Relaxed structures from a DFT study of Se on Si's site at the 90° Shockley partial in Si (Fd-3m)

They can include metastable forms and reference structures, such as a clean host or a free molecule. Learned potentials proposed many of the starting structures, and made any amorphous part.

The defect in the dipole's cell (SeSi575, charge +1, net moment 1 μB), relaxed in r2SCAN:
576
Lattice="18.8602 -18.9094 0.0129 21.0645 18.9094 -0.0214 0 0 15.3992" pbc="T T T"
Si 19.645 -16.149 0.014
Si 21.832 -15.347 0.017
Si 15.074 -12.997 0.01
Si 21.741 -12.989 0.013
Si 17.296 -12.203 0.014
Si 23.925 -12.159 0.013
Si 10.547 -9.872 0.013
Si 17.262 -9.839 0.012
Si 23.901 -9.817 0.012
Si 19.488 -9.055 0.013
Si 19.513 -6.696 0.016
Si 26.128 -6.696 0.01
Si 8.262 -5.885 0.008
Si 15.068 -5.899 0.007
Si 21.739 -5.908 0.017
Si 28.339 -5.929 0.018
Si 21.829 -3.553 0.021
Si 15.164 -3.532 0.008
Si 3.685 -2.757 0.015
Si 17.438 -2.759 0.011
Si 24.058 -2.765 0.029
Si 17.729 -0.409 0.019
Si 24.285 -0.416 0.01
Si 1.09 0.397 0.022
Si 19.964 0.4 0.008
Si 26.512 0.379 0.032
Si 20.25 2.749 0.013
Si 34.022 2.704 0.005
Si 7.341 2.792 0.001
Si 13.742 2.895 0.019
Si 29.328 3.408 0.034
Si 22.497 3.549 0.017
Si 36.231 3.549 -0.003
Si 15.952 3.603 0.011
Si 29.356 5.814 0.014
Si 16.016 5.938 0.011
Si 22.614 5.906 0.009
Si 31.606 6.633 -0.006
Si 18.226 6.71 0.006
Si 24.859 6.679 0.013
Si 24.894 9.046 0.004
Si 11.646 9.066 -0.01
Si 18.251 9.056 0.003
Si 13.855 9.818 0.023
Si 20.458 9.849 -0.002
Si 27.13 9.826 0.011
Si 20.427 12.204 -0.009
Si 27.106 12.202 -0.002
Si 22.636 12.994 -0.009
Si 22.543 15.353 -0.013
Si 18.117 16.134 -0.019
Si 28.404 -3.575 0.064
Si 30.619 -2.863 0.133
Si 3.354 -0.398 0.076
Si 7.631 0.428 0.07
Si 13.838 12.149 0.052
Si 13.346 0.613 0.267
Si 31.129 -0.62 0.624
Si 11.133 0.617 1.258
Si 33.339 -0.603 1.635
Si 11.719 -3.426 1.807
Si 10.577 2.869 1.762
Si 16.33 -16.146 1.934
Si 18.53 -15.344 1.939
Si 18.426 -12.988 1.936
Si 25.026 -12.957 1.924
Si 13.899 -12.257 1.933
Si 20.633 -12.198 1.937
Si 13.893 -9.865 1.928
Si 20.598 -9.843 1.935
Si 27.189 -9.817 1.91
Si 16.133 -9.065 1.939
Si 29.405 -9.09 1.924
Si 9.432 -9.045 1.94
Si 22.806 -9.044 1.938
Si 29.405 -6.768 1.932
Si 16.164 -6.689 1.943
Si 22.83 -6.694 1.939
Si 9.436 -6.639 1.928
Si 18.41 -5.911 1.943
Si 25.046 -5.914 1.935
Si 11.688 -5.825 1.869
Si 25.129 -3.564 1.945
Si 4.838 -3.535 1.945
Si 18.508 -3.548 1.949
Si 33.756 -2.892 1.913
Si 20.756 -2.754 1.947
Si 14.055 -2.702 1.912
Si 27.586 -0.438 1.924
Si 23.235 0.408 1.938
Si 37.724 0.404 1.9
Si 23.596 2.749 1.938
Si 4.078 2.761 1.932
Si 16.963 2.753 1.941
Si 32.737 3.383 1.92
Si 19.188 3.547 1.942
Si 25.892 3.496 1.941
Si 6.229 3.609 1.905
Si 12.711 3.731 1.924
Si 32.721 5.798 1.915
Si 19.296 5.902 1.933
Si 25.983 5.872 1.929
Si 12.735 6.039 1.932
Si 14.952 6.735 1.936
Si 21.519 6.699 1.933
Si 8.343 6.769 1.863
Si 28.268 9.025 1.934
Si 14.959 9.061 1.943
Si 21.557 9.058 1.927
Si 17.157 9.846 1.927
Si 23.782 9.845 1.926
Si 17.125 12.189 1.921
Si 23.76 12.21 1.921
Si 19.316 12.987 1.917
Si 25.983 13.007 1.923
Si 19.221 15.337 1.906
Si 21.406 16.142 1.91
Si 21.092 18.501 1.917
Si 31.602 -6.016 2.01
Si 27.342 -2.791 1.978
Si 7.061 -2.706 1.955
Si 14.525 -0.373 2.014
Si 20.99 -0.4 1.95
Si 4.483 0.414 1.997
Si 16.742 0.399 1.969
Si 30.384 2.641 2.02
Si 28.249 6.623 1.955
Si 31.587 -3.693 2.071
Si 6.795 -0.339 2.106
Si 29.797 0.335 2.282
Si 11.233 -0.342 3.465
Si 34.271 0.338 3.645
Si 9.468 3.685 3.696
Si 26.09 -9.071 3.843
Si 12.778 -9.033 3.845
Si 12.792 -6.633 3.825
Si 10.66 -2.649 3.755
Si 36.58 -0.417 3.765
Si 1.11 0.405 3.839
Si 26.499 0.374 3.819
Si 33.993 2.701 3.816
Si 13.683 2.784 3.832
Si 36.216 3.532 3.827
Si 9.451 6.01 3.766
Si 31.61 6.632 3.849
Si 18.241 9.037 3.849
Si 24.912 9.06 3.847
Si 20.42 12.193 3.843
Si 27.149 12.25 3.843
Si 22.626 12.983 3.844
Si 22.527 15.34 3.835
Si 18.118 16.145 3.826
Si 19.651 -16.146 3.864
Si 21.836 -15.342 3.868
Si 15.068 -13.012 3.853
Si 21.736 -12.992 3.862
Si 17.291 -12.214 3.859
Si 23.928 -12.194 3.859
Si 10.549 -9.872 3.86
Si 23.891 -9.852 3.859
Si 17.263 -9.85 3.859
Si 19.489 -9.062 3.86
Si 19.519 -6.703 3.861
Si 26.093 -6.745 3.857
Si 28.308 -6.043 3.856
Si 15.053 -5.872 3.866
Si 21.743 -5.907 3.863
Si 8.325 -5.805 3.862
Si 28.334 -3.738 3.873
Si 21.842 -3.553 3.864
Si 34.826 -3.611 3.864
Si 15.123 -3.495 3.875
Si 8.312 -3.389 3.853
Si 3.661 -2.767 3.86
Si 24.067 -2.76 3.865
Si 17.415 -2.745 3.877
Si 3.34 -0.406 3.866
Si 17.701 -0.394 3.94
Si 24.282 -0.407 3.853
Si 13.429 0.426 3.907
Si 19.962 0.401 3.905
Si 26.984 2.699 3.888
Si 20.261 2.75 3.867
Si 7.295 2.894 3.857
Si 15.901 3.55 3.862
Si 22.51 3.549 3.864
Si 29.357 5.82 3.909
Si 15.995 5.9 3.859
Si 22.624 5.91 3.856
Si 18.209 6.687 3.856
Si 24.872 6.685 3.853
Si 11.642 6.776 3.852
Si 11.64 9.097 3.857
Si 13.861 9.811 3.872
Si 20.449 9.837 3.851
Si 27.152 9.858 3.851
Si 13.85 12.133 3.898
Si 16.026 12.956 3.852
Si 30.47 -2.877 4.001
Si 29.323 3.421 3.968
Si 7.705 0.604 4.122
Si 29.907 -0.627 4.491
Si 9.907 0.609 5.125
Si 27.709 -0.617 5.547
Si 10.444 2.853 5.63
Si 11.709 -3.435 5.74
Si 33.441 -0.429 5.675
Si 37.704 0.395 5.691
Si 8.357 6.749 5.716
Si 21.109 18.509 5.734
Si 16.305 -16.156 5.777
Si 18.512 -15.356 5.787
Si 18.416 -12.998 5.787
Si 25.024 -12.944 5.797
Si 13.945 -12.206 5.778
Si 20.624 -12.208 5.788
Si 20.589 -9.853 5.788
Si 13.917 -9.831 5.768
Si 27.196 -9.828 5.763
Si 22.797 -9.06 5.783
Si 29.402 -9.065 5.795
Si 9.432 -9.048 5.786
Si 16.153 -9.048 5.782
Si 16.181 -6.681 5.78
Si 22.817 -6.714 5.788
Si 29.403 -6.744 5.801
Si 9.435 -6.647 5.784
Si 31.61 -6.01 5.828
Si 18.426 -5.906 5.786
Si 25.028 -5.944 5.782
Si 11.682 -5.833 5.763
Si 4.822 -3.553 5.777
Si 25.092 -3.609 5.788
Si 18.53 -3.548 5.788
Si 27.301 -2.897 5.775
Si 20.78 -2.751 5.791
Si 33.714 -2.794 5.765
Si 7.03 -2.709 5.769
Si 14.016 -2.696 5.823
Si 21.058 -0.402 5.807
Si 4.321 0.408 5.818
Si 23.297 0.406 5.799
Si 16.95 2.748 5.792
Si 4.081 2.772 5.781
Si 23.597 2.754 5.791
Si 19.183 3.541 5.789
Si 25.871 3.528 5.791
Si 32.865 3.508 5.774
Si 6.237 3.631 5.801
Si 12.656 3.588 5.757
Si 12.701 5.935 5.765
Si 19.294 5.899 5.783
Si 25.974 5.893 5.785
Si 32.789 5.881 5.768
Si 14.918 6.688 5.782
Si 21.521 6.691 5.782
Si 28.23 6.666 5.803
Si 14.944 9.023 5.789
Si 21.557 9.05 5.775
Si 28.26 9.05 5.783
Si 17.148 9.815 5.772
Si 23.784 9.83 5.776
Si 17.128 12.157 5.763
Si 23.755 12.196 5.767
Si 19.312 12.987 5.764
Si 25.976 12.991 5.767
Si 19.226 15.344 5.753
Si 21.413 16.146 5.758
Si 31.591 -3.687 5.868
Si 6.529 -0.374 5.881
Si 16.58 0.407 5.863
Si 30.641 2.679 5.868
Si 14.259 -0.334 5.956
Si 31.256 0.372 6.097
Si 9.814 -0.373 7.31
Si 10.409 -2.681 7.597
Si 36.735 -0.411 7.648
Si 26.778 0.334 7.572
Si 34.526 0.369 7.578
Si 9.464 3.678 7.589
Si 9.441 6.001 7.644
Si 19.644 -16.15 7.714
Si 21.831 -15.347 7.717
Si 15.076 -12.996 7.709
Si 21.74 -12.99 7.713
Si 17.297 -12.201 7.714
Si 23.925 -12.161 7.713
Si 10.552 -9.864 7.712
Si 17.265 -9.836 7.712
Si 23.901 -9.819 7.711
Si 12.788 -9.052 7.695
Si 19.491 -9.052 7.713
Si 26.108 -9.038 7.689
Si 12.816 -6.667 7.675
Si 19.521 -6.691 7.716
Si 26.131 -6.699 7.704
Si 8.262 -5.885 7.708
Si 15.072 -5.896 7.707
Si 21.75 -5.901 7.714
Si 28.344 -5.934 7.723
Si 28.399 -3.592 7.725
Si 34.826 -3.635 7.662
Si 8.187 -3.511 7.697
Si 15.168 -3.53 7.709
Si 21.855 -3.543 7.718
Si 3.685 -2.758 7.715
Si 17.442 -2.756 7.712
Si 24.091 -2.751 7.71
Si 17.742 -0.408 7.726
Si 24.457 -0.411 7.66
Si 1.086 0.397 7.722
Si 19.985 0.398 7.716
Si 20.259 2.748 7.715
Si 27.031 2.693 7.674
Si 34.025 2.704 7.698
Si 7.34 2.791 7.702
Si 13.74 2.897 7.719
Si 29.339 3.44 7.725
Si 22.508 3.544 7.715
Si 36.233 3.549 7.695
Si 15.949 3.605 7.712
Si 29.366 5.834 7.711
Si 16.015 5.939 7.71
Si 22.618 5.902 7.711
Si 31.615 6.645 7.691
Si 11.644 6.746 7.687
Si 18.224 6.712 7.706
Si 24.865 6.669 7.716
Si 24.897 9.039 7.707
Si 11.643 9.07 7.696
Si 18.25 9.058 7.703
Si 13.858 9.806 7.712
Si 27.131 9.826 7.712
Si 20.458 9.851 7.698
Si 13.844 12.131 7.729
Si 20.426 12.206 7.691
Si 27.106 12.202 7.698
Si 16.03 12.938 7.677
Si 22.635 12.994 7.691
Si 22.542 15.353 7.686
Si 18.119 16.134 7.674
Si 30.614 -2.868 7.825
Si 3.352 -0.398 7.776
Si 7.63 0.428 7.77
Si 13.342 0.615 7.968
Si 31.17 -0.617 8.255
Si 11.13 0.618 8.958
Si 33.342 -0.611 9.333
Si 11.719 -3.425 9.506
Si 10.576 2.869 9.462
Si 16.329 -16.146 9.634
Si 18.529 -15.344 9.639
Si 18.427 -12.987 9.636
Si 25.025 -12.957 9.624
Si 13.905 -12.252 9.633
Si 20.634 -12.196 9.636
Si 13.897 -9.86 9.628
Si 20.601 -9.839 9.635
Si 27.188 -9.816 9.611
Si 16.137 -9.061 9.639
Si 29.401 -9.084 9.635
Si 9.434 -9.043 9.64
Si 22.81 -9.039 9.637
Si 29.4 -6.76 9.642
Si 16.169 -6.685 9.643
Si 22.84 -6.688 9.637
Si 9.437 -6.638 9.628
Si 18.417 -5.907 9.642
Si 25.057 -5.905 9.63
Si 11.688 -5.825 9.569
Si 25.153 -3.553 9.633
Si 4.837 -3.535 9.645
Si 18.519 -3.543 9.648
Si 33.773 -2.897 9.604
Si 20.772 -2.751 9.639
Si 14.055 -2.701 9.611
Si 21.058 -0.401 9.637
Si 27.67 -0.431 9.618
Si 23.341 0.393 9.591
Si 37.715 0.403 9.602
Si 23.62 2.742 9.63
Si 4.078 2.761 9.632
Si 16.963 2.755 9.64
Si 32.753 3.396 9.617
Si 19.188 3.549 9.638
Si 25.917 3.473 9.627
Si 6.228 3.61 9.605
Si 12.709 3.732 9.624
Si 32.729 5.808 9.613
Si 19.296 5.903 9.631
Si 25.995 5.858 9.633
Si 12.734 6.039 9.633
Si 14.95 6.736 9.636
Si 21.52 6.699 9.631
Si 8.343 6.77 9.565
Si 28.269 9.027 9.634
Si 14.958 9.062 9.641
Si 21.557 9.059 9.626
Si 17.156 9.847 9.626
Si 23.783 9.845 9.625
Si 17.124 12.19 9.619
Si 23.759 12.21 9.62
Si 19.315 12.989 9.616
Si 25.982 13.007 9.623
Si 19.219 15.339 9.604
Si 21.403 16.143 9.609
Si 21.087 18.502 9.618
Si 31.614 -6.06 9.687
Si 31.627 -3.753 9.716
Si 27.373 -2.778 9.65
Si 7.06 -2.706 9.655
Si 14.524 -0.373 9.712
Si 4.482 0.414 9.697
Si 16.741 0.402 9.666
Si 30.407 2.673 9.701
Si 28.255 6.626 9.654
Si 6.794 -0.339 9.806
Si 29.879 0.365 9.897
Si 11.232 -0.342 11.164
Si 34.256 0.333 11.352
Si 9.468 3.685 11.397
Si 26.097 -9.057 11.544
Si 12.779 -9.033 11.544
Si 12.793 -6.633 11.524
Si 10.659 -2.649 11.454
Si 36.572 -0.416 11.471
Si 1.107 0.406 11.539
Si 26.533 0.387 11.499
Si 33.991 2.699 11.517
Si 13.683 2.783 11.53
Si 22.514 3.545 11.55
Si 36.215 3.53 11.529
Si 9.451 6.01 11.466
Si 31.615 6.633 11.549
Si 24.874 6.683 11.547
Si 18.24 9.039 11.548
Si 24.912 9.059 11.545
Si 20.418 12.194 11.543
Si 27.149 12.25 11.543
Si 22.625 12.984 11.542
Si 22.524 15.341 11.535
Si 18.118 16.147 11.527
Si 19.652 -16.144 11.564
Si 21.837 -15.339 11.568
Si 15.068 -13.013 11.554
Si 21.739 -12.987 11.562
Si 17.292 -12.214 11.559
Si 23.931 -12.188 11.559
Si 10.55 -9.872 11.56
Si 17.265 -9.849 11.559
Si 23.897 -9.842 11.559
Si 19.491 -9.06 11.559
Si 19.523 -6.7 11.561
Si 26.105 -6.724 11.556
Si 28.314 -5.995 11.571
Si 15.054 -5.871 11.565
Si 21.749 -5.904 11.561
Si 8.324 -5.805 11.562
Si 28.377 -3.664 11.559
Si 34.829 -3.612 11.564
Si 15.124 -3.494 11.572
Si 21.846 -3.549 11.562
Si 8.312 -3.39 11.552
Si 3.659 -2.767 11.56
Si 24.078 -2.762 11.551
Si 17.417 -2.744 11.571
Si 3.338 -0.406 11.566
Si 17.712 -0.394 11.626
Si 24.311 -0.413 11.567
Si 13.427 0.426 11.604
Si 19.98 0.399 11.578
Si 20.264 2.75 11.56
Si 27.006 2.712 11.608
Si 7.295 2.894 11.557
Si 15.899 3.553 11.56
Si 29.362 5.823 11.608
Si 15.993 5.904 11.56
Si 22.626 5.907 11.551
Si 18.207 6.689 11.554
Si 11.642 6.775 11.554
Si 11.641 9.096 11.56
Si 13.862 9.809 11.575
Si 20.447 9.838 11.55
Si 27.152 9.857 11.552
Si 13.852 12.13 11.598
Si 16.027 12.955 11.553
Si 30.572 -2.94 11.651
Si 29.343 3.422 11.663
Si 7.706 0.604 11.822
Si 30.338 -0.667 11.931
Si 9.908 0.608 12.825
Si 10.445 2.853 13.329
Si 11.709 -3.436 13.439
Si 33.43 -0.429 13.394
Si 37.702 0.395 13.393
Si 8.358 6.751 13.416
Si 21.108 18.51 13.435
Si 16.305 -16.155 13.479
Si 18.513 -15.355 13.487
Si 18.418 -12.995 13.487
Si 25.025 -12.942 13.497
Si 13.941 -12.211 13.479
Si 20.627 -12.203 13.488
Si 13.915 -9.835 13.468
Si 20.593 -9.846 13.488
Si 27.197 -9.825 13.462
Si 9.431 -9.05 13.486
Si 16.15 -9.051 13.481
Si 22.803 -9.05 13.483
Si 29.401 -9.061 13.494
Si 16.178 -6.683 13.479
Si 22.823 -6.7 13.489
Si 29.405 -6.736 13.502
Si 9.435 -6.648 13.483
Si 31.616 -6.016 13.536
Si 18.423 -5.908 13.484
Si 25.042 -5.928 13.485
Si 11.681 -5.834 13.462
Si 4.822 -3.553 13.476
Si 18.525 -3.55 13.484
Si 25.084 -3.579 13.494
Si 27.317 -2.912 13.499
Si 20.774 -2.753 13.486
Si 33.725 -2.793 13.471
Si 7.03 -2.709 13.468
Si 14.016 -2.696 13.521
Se 27.666 -0.521 13.453
Si 21.038 -0.402 13.495
Si 4.322 0.409 13.517
Si 23.267 0.415 13.483
Si 16.95 2.748 13.488
Si 4.082 2.773 13.48
Si 23.583 2.761 13.489
Si 19.184 3.54 13.482
Si 25.856 3.536 13.491
Si 32.861 3.498 13.477
Si 6.238 3.632 13.5
Si 12.657 3.585 13.456
Si 12.703 5.931 13.463
Si 19.294 5.899 13.479
Si 25.971 5.901 13.484
Si 32.784 5.873 13.47
Si 14.917 6.692 13.485
Si 21.521 6.69 13.477
Si 28.23 6.66 13.504
Si 14.942 9.03 13.496
Si 21.557 9.05 13.472
Si 28.26 9.047 13.484
Si 17.148 9.816 13.474
Si 23.783 9.833 13.471
Si 17.127 12.157 13.465
Si 23.754 12.198 13.464
Si 19.311 12.987 13.465
Si 25.975 12.992 13.466
Si 19.223 15.344 13.456
Si 21.41 16.147 13.46
Si 31.611 -3.698 13.582
Si 6.529 -0.374 13.581
Si 14.26 -0.334 13.65
Si 16.582 0.407 13.551
Si 30.634 2.666 13.566
Si 31.226 0.356 13.824
Si 9.815 -0.373 15.01
Si 10.409 -2.681 15.296
Si 34.529 0.373 15.286
Si 9.465 3.677 15.288
Si 9.443 6 15.342
Si 12.784 -9.058 15.395
Si 26.108 -9.037 15.388
Si 12.813 -6.671 15.374
Si 34.821 -3.633 15.375
Si 8.187 -3.511 15.396
Si 36.736 -0.412 15.352
Si 26.992 2.707 15.382
Si 11.646 6.743 15.383
Si 16.029 12.94 15.381
